Calculated properties

formula & symmetry & system & functional & remark & result \\
\hline
Ca4SnP & P4/mmm & neutral missing Sn atom, 24-atom cell, from the pure elements & HSE06 hybrid DFT & doubtful: it includes the strain energy of another functional's geometry & ΔE_f 3.4 eV \\
Ag2CuTaTe4 & P-42m & - & GW (G0W0 from HSE06) & - & calculated bandgap 2.0 eV \\
Ca2Pd4CuAs3 & P-4m2 & neutral Ca on the Pd site (site 2 of 3), 30-atom cell & r2SCAN meta-GGA & - & average nearest-neighbor outward relaxation at the defect site 0.219 Å; largest displacement magnitude among host-lattice atoms 0.317 Å \\
K2ScBiTe4 & P2/m & substitutional Pb impurity at the Bi site, 1 in 4 & r2SCAN meta-GGA & - & substitutional energy 0.4 eV \\
Ti4NbGe3 & I4/mcm & (101) surface plane, 11.3 Å film & HSE12s & - & work function 3.8 eV \\
Ti3Fe4Ga & P4/mmm & neutral Ti vacancy (14-fold site), 32-atom cell & DFT (PBEsol) & doubtful & DOS near E_F (about ±0.4 eV) 0.829 states/eV per atom \\
Zn3S2Se & Cmc21 & (110) surface plane, 11.3 Å film & r2SCAN meta-GGA & - & calculated bandgap 2.8 eV \\
ordered Ag4Al1.5Ga1.5 & Pm & - & HSE06 hybrid DFT & - & calculated bandgap 0.0 eV \\
ScRuIn & P-62m & - & PET-MAD-S 1.6 (machine-learned potential) & - & lowest zone-center optical phonon frequency (negative if imaginary) 65.58 1/cm \\
Ba5InSi2 & Fmmm & Cd substituting for In, 1 in 4 & r2SCAN+SOC & - & DOS near E_F (about ±0.4 eV) 0.804 states/eV per atom \\
ScInGaN3 & P-3m1 & substitutional Si impurity at the N site (next to 3 Ga and 3 In), 1 in 24 & DD-r2SCANH & - & calculated gap between the highest occupied and lowest unoccupied levels 0.000 eV; max. atomic spin moment m_s 0.181 Bohr magnetons \\
Sc2S & P63/mmc & (10-10) surface plane, 14.8 Å film & HSEsol & doubtful: it includes the strain energy of another functional's geometry & E_surf 1.3 J/m^2 \\
neptunium diboride & P6/mmm & neutral missing B atom, 24-atom cell & HISS & - & DOS near E_F (about ±0.4 eV) 0.250 states/eV per atom; total spin moment m_s of the cell 0.001 Bohr magnetons; max. atomic spin moment m_s 2.796 Bohr magnetons \\
Sc5Rh4Sn & P4/mmm & (110) surface plane, 8.9 Å film & N12 & - & work function 3.5 eV \\
Ba2IrGaN & P4/mmm & substitutional Bi impurity at the Ir site, 1 in 6 & r2SCAN meta-GGA & - & unit cell dimension a 5.852 Å; c lattice constant 3.914 Å; avg. dopant–NN distance (2 neighbors) 2.403 Å; ΔV_atom/V_atom 3.825 % \\
SiSSe & C2/m & substitutional Bi impurity at the Si site, 1 in 12 & HSE06+D3(BJ) & - & calculated maximum gap around the Fermi energy 2.203 eV; calculated gap between the highest occupied and lowest unoccupied levels 0.897 eV; total spin moment m_s of the cell 1 Bohr magnetons; max. atomic spin moment m_s 0.251 Bohr magnetons \\
Pd5PtB4 & C2 & - & r2SCAN meta-GGA & - & DOS near E_F (about ±0.4 eV) 0.151 states/eV per atom; Hill-averaged shear modulus G_H 63.23 GPa; VRH Young's modulus 171.1 GPa; enthalpy of mixing ΔH_mix from the R-3c end members Pt3B2 and Pd3B2 -12.91 meV atom⁻¹; ν_H 0.353; polycrystalline longitudinal sound velocity 5.124 km s⁻¹ \\
RhNi2Al3 & P4/mmm & - & r2SCAN+rVV10 & - & DOS near E_F (about ±0.2 eV) 0.361 states/eV per atom \\
HMnCl3 & P-1 & 2D form, 1 layer & PBEsol+DMFT & not the ground state & maximum PM-phase persistent d-shell moment 4.869 Bohr magnetons; highest instantaneous on-site magnetic moment of the d electrons 4.882 Bohr magnetons \\
ordered PtS0.25Se1.25Te0.5 & P3m1 & substitutional As impurity at the Te site (site 1 of 2), 1 in 6 & PET-OMat-S (machine-learned potential) & doubtful: it includes the strain energy of another functional's geometry & substitutional energy 0.2 eV \\
Y3SnTe2 & Immm & - & r2SCAN meta-GGA & - & E_form -1.4 eV atom⁻¹ \\
WMo3S2Se6 & Pm & Ta substituting for Mo (site 2 of 3), 1 in 6 & r2SCAN+rVV10 & - & substitutional energy -0.3 eV \\
Sc4ZrRh5 & P4/mmm & (110) surface plane, 9.1 Å film & DFT (PBEsol) & - & E_surf 1.8 J/m^2 \\
BiSnO2Br & Fmm2 & - & MACE-MPA-0 (machine-learned potential) & - & V/N 21 Å³/atom \\